Calculated properties

Calculations on ScTaO4 (space group I-4m2) with r²SCAN yield a volume per atom of 13 Å³ per atom.

With r²SCAN, we obtain for CuVMo3S8 (space group Pnnm, no. 58) an average surface energy γ_avg of the Wulff particle of 0.57 J m⁻², a Wulff area ratio A_{hkl}/A_total for the dominant form of 53 %, a flatness of the equilibrium crystal habit of 3.63, an elongation of the equilibrium crystal habit of 1.02, a sphericity of the Wulff shape of 0.71 and an E_f of a 5 nm nanoparticle of -0.810 eV atom⁻¹.

With r²SCAN, we obtain for Y3Zr2InSn2 (space group Cmcm, no. 63) a theoretical density of 6.33 g/cc, an E_hull (compound itself excluded from the hull) of 23 meV per atom, an atomization energy per atom of 4.75 eV atom⁻¹ and a density of states at the Fermi level of 0.41 per eV per atom.

With r²SCAN+U, we obtain for La7Ni8InO16(O2)8 (space group P1, no. 1) a formation energy from the elements of -1.8 eV atom⁻¹.

Calculations on CaBi2O6 (space group P-31m, no. 162) with r²SCAN yield a volume per atom of 15 Å³ per atom.

With r²SCAN, we obtain for Ta2Se3 (space group P21/m, no. 11) a surface energy γ of the lowest-energy face in its most stable termination of 0.13 J m⁻² and a Φ (lowest-energy face, lowest-energy termination) of 4.58 eV.

Calculations on Ag2CdTiO4 (space group P2/c) with HSE yield a calculated minimum direct band gap of 2.87 eV, a calculated fundamental gap including spin–orbit effects of 2.60 eV, a theoretical density of 6.56 g/cc and an E_hull (compound itself excluded from the hull) of 27 meV per atom.

Calculations on Mg5Rh2Pd (space group P4mm, no. 99) with r²SCAN yield a net magnetic moment μ of 0.0 μB per atom.

With r²SCAN, we obtain for MnCoPtSn (space group Pmmn, no. 59) a net magnetic moment μ of 1.4 μB per atom.

Calculations on Zr2N2Te (space group Immm, no. 71) with r²SCAN yield a formation energy from the elements of -1.6 eV atom⁻¹.

With r²SCAN+rVV10, we obtain for Hg5TeS4 (space group I-4, no. 82) a net magnetic moment μ of 0.0 μB per atom.

Calculations on BaBi2Te2O12 (space group P-3, no. 147) with r²SCAN+rVV10 yield a formation energy from the elements of -1.3 eV atom⁻¹.